Calculated properties

According to PBEsol, In3GaNAs3 (R3m) has a formation energy per atom of 0.10 eV atom⁻¹.

According to PET-OMat-S (machine-learned potential), Cu₂TlAlSe₄ (I-42m, #121) has a formation energy per atom of -0.43 eV atom⁻¹.